DFT results

At the r2SCAN+SOC level, orthorhombic Al8Ir3Pt2Rh3 (Fmm2, no. 42) (remark: doubtful: it includes the strain energy of another functional's geometry) shows a mixing energy relative to Rh3PtAl4 and Ir3PtAl4 in the Pmmm structure of 1.196 meV atom⁻¹.

According to r2SCAN+SOC, orthorhombic Al8IrPt2Rh5 (Fmmm, no. 69) (remark: doubtful: it includes the strain energy of another functional's geometry) has a mixing energy relative to Rh3PtAl4 and Ir3PtAl4 in the Pmmm structure of -3.332 meV atom⁻¹.